First-principles data

monoclinic CoPd2Pt8 [C2/m] by r2SCAN meta-GGA → formation energy from the elements -0.07 eV/atom
double perovskite Ba2YIrO6 by r2SCAN meta-GGA → plasma energy 1.83 eV, √⟨v_F²⟩ 2.42 ×10⁵ m/s, ρ_0 × λ 38.4 ×10⁻¹⁶ Ω m², spin polarisation of the current -100 %
monoclinic CaCo3(P2O7)2 [P2_1/c] by HSE06 hybrid DFT → calculated smallest valence-to-conduction band separation at the same k-point 4.72 eV
monoclinic Ca3Cu2Sn4 [C2/m] by r2SCAN meta-GGA → elastic constant C46 -1.4 GPa